Computed values

hydroxylated m-ZrO2(-111) surface at a bridging OH coverage of 4.5 nm⁻², band of the symmetric Mo-O stretch of O bonded to Mo and Zr (mixed with the skeletal bend at Zr bonded to seven O; one mode per cell) at the reacting site after the step O-H* + MoO2Cl2 → O-MoO2Cl* + HCl, A_cell = 1.3 nm²; GGA-PBEsol (remark: not checked against measurements; the product may have lower forms; rough, from few k-points); per-cell infrared absorption intensity summed over x and y in the surface plane 180 km/mol
otherwise H-covered Si(110), band of the Ge-H stretch of GeH bonded to Ge and two Si (one mode per cell) at the reacting site before the step Cl* + H* → HCl(g) (at two bonded surface atoms (Ge-Cl and Ge-H)), 1.3 nm² cell; GGA-PBEsol (remark: not checked against measurements); I_IR per cell (E ⊥ surface) 9.2 km/mol
(2×1) reconstruction of clean Ge(001), band of the Si-Si stretch of SiH3 bonded to Si (one mode per cell) at the reacting site after the step Si2H6(g) → Si2H5* + H* (at neighbouring atoms of two dimers in one row (bare Ge and bare Ge)), A_cell = 2.6 nm²; rev-vdW-DF2 (remark: not checked against measurements; the product may have lower forms); I_IR per cell (E ⊥ surface) 1.0 km/mol
α-Al2O3(0001) (hydroxylated, bridging OH: 15.3 nm⁻²), band of the Al-O stretch of OH bonded to two Al (mixed with the motion of the slab's own bonds; 3 modes per cell) at the reacting site after the step O-H* + HfI4 → O-HfI3* + HI, A_cell = 1.4 nm²; GGA-PBEsol (remark: not checked against measurements; the product may have lower forms; less sure, as it couples to atoms that were held; rough, from few k-points); per-cell infrared absorption intensity summed over x and y in the surface plane 410 km/mol
amorphous SiO2 with 4.1 OH per nm², band of the N-C stretch of CH3 bonded to N (mixed with the skeletal bend at Hf bonded to three N and O; N-C stretch of CH2 bonded to C and N; the higher in wavenumber of 2 such; 2 modes per cell) at the reacting site before the step O-H* + O-Hf(NEtMe)3* → (O)2Hf(NEtMe)2* + HNEtMe (earlier: Hf(NEtMe)4 binds at O-H and loses NEtMe as HNEtMe), 1.5 nm² cell; GGA-PBEsol (remark: not checked against measurements; one small patch, and a learned potential made the glass; rough, from few k-points); per-cell infrared absorption intensity summed over x and y in the surface plane 84 km/mol
hydroxylated MgO(111), with 13.1 bridging OH per nm², band of the antisymmetric Mo-O stretch of O bonded to Mo (one mode per cell) at the reacting site after the step O-H* + MoO2Cl2 → O-MoO2Cl* + HCl, A_cell = 0.9 nm²; GGA-PBEsol (remark: not checked against measurements; the product may have lower forms); I_IR per cell (E ⊥ surface) 0.0 km/mol
β-Si3N4(0001) with 6.0 NH2 and 6.0 NH per nm², band of the symmetric N-H stretch of hydrogen-bonded NH2 bonded to Si (one mode per cell) at the reacting site after the step Mo(CO)6 → Mo(CO)5* + CO, 1.5 nm² cell; GGA-PBEsol (remark: not checked against measurements; the product may have lower forms); I_IR per cell (E ⊥ surface) 0.0 km/mol
hydroxylated monoclinic HfO2(-111), with 2.3 terminal OH and 2.3 bridging OH per nm², band of the symmetric C-H stretch of CH3 bonded to N (2 modes per cell) at the reacting site after the step O-H* + SiMe2(NMe2)2 → O-SiMe2(NMe2)* + HNMe2, 1.3 nm² cell; GGA-PBEsol (remark: not checked against measurements; the product may have lower forms; rough, from few k-points); per-cell infrared absorption intensity summed over x and y in the surface plane 18 km/mol
hydroxylated wurtzite ZnO(0001), with 5.6 bridging OH per nm², band of the Si-O stretch of O bonded to Si and two Zn (one mode per cell) at the reacting site after the step O-H* + SiMe3(NMe2) → O-SiMe3* + HNMe2, 1.1 nm² cell; GGA-PBEsol (remark: not checked against measurements; the slab has an unscreened polarization field; the product may have lower forms); I_IR per cell (E ⊥ surface) 160 km/mol
clean Si0.25Ge0.75(001)-2×1, band of the Si-H stretch of SiH bonded to two Ge and Si (one mode per cell) at the reacting site after the step SiH2Cl2(g) → SiHCl2* + H* (at the two atoms of one dimer (bare Si and bare Si)), A_cell = 2.5 nm²; GGA-PBEsol (remark: not checked against measurements; the product may have lower forms; rough, from few k-points); per-cell infrared absorption intensity summed over x and y in the surface plane 4.8 km/mol
amorphous InGaZnO4 surface carrying 6.9 × 10¹⁴ OH/cm², band of the bend of OH bonded to In and Zn (the higher in wavenumber of 2 such; one mode per cell), A_cell = 1.2 nm²; rev-vdW-DF2 (remark: not checked against measurements; one small patch, and a learned potential made the glass); I_IR per cell (E ⊥ surface) 2.1 km/mol
AlN(10-10) passivated with one NH2 group on every outermost Al and one H atom on every outermost N, band of the rock of CH3 bonded to N (mixed with the rock of CH3 bonded to C; the highest in wavenumber of 3 such; 3 modes per cell) at the reacting site after the step N-H* + Hf(NEtMe)4 → N-Hf(NEtMe)3* + HNEtMe, A_cell = 0.9 nm²; GGA-PBEsol (remark: not checked against measurements; the product may have lower forms); I_IR per cell (E ⊥ surface) 12 km/mol
clean Si0.75Ge0.25(001)-2×1, band of the bend of SiH bonded to Ge and two Si (2 modes per cell) at the reacting site after the step Si2H6(g) → Si2H5* + H* (at the two atoms of one dimer (bare Si and bare Si)), A_cell = 2.4 nm²; GGA-PBEsol (remark: not checked against measurements; the product may have lower forms; rough, from few k-points); per-cell infrared absorption intensity summed over x and y in the surface plane 580 km/mol
amorphous Ta2O5 with 4.7 OH per nm², band of the Ta-O stretch of OH bonded to Ta (mixed with the bend of OH bonded to Ta; the lower in wavenumber of 2 such; one mode per cell), 1.3 nm² cell; GGA-PBEsol (remark: not checked against measurements; one small patch, and a learned potential made the glass; less sure, as it couples to atoms that were held; rough, from few k-points); per-cell infrared absorption intensity summed over x and y in the surface plane 30 km/mol